| Formula | Symmetry | Functional | Unit-cell edge length a [Å] | Lattice parameter b [Å] | c-axis length [Å] |
|---|---|---|---|---|---|
| Fr2ZnSe2 | No. 72 | r2SCAN | 7.610 | 14.74 | 6.728 |